First-principles data

## H/Si(100)-(2×1) at 1 ML coverage (one H on each dimerized Si), band of the symmetric Hf-Cl stretch of Cl bonded to Hf (one mode per cell) at the reacting site after the step Si-H* + HfCl4 → Si-HfCl3* + HCl, cell area 1.2 nm²
rev-vdW-DF2 results
remark: the product may have lower forms
average bond length for the stretching mode: 2.313 angstrom

## α-cristobalite SiO2(101) with a single-silanol density of 4.9 nm⁻², band of the O-H stretch of OH bonded to Si (the lower in wavenumber of 2 such; one mode per cell) at the reacting site after the step O-Hf(C5H5)(NMe2)2* → O-HfH(C5H5)(NMe2)* + MeN=CH2 (earlier: HfCp(NMe2)3 binds at O-H and loses NMe2 as HNMe2), cell area 1.6 nm²
DFT (PBEsol) results
remark: the product may have lower forms
average bond length for the stretching mode: 0.992 angstrom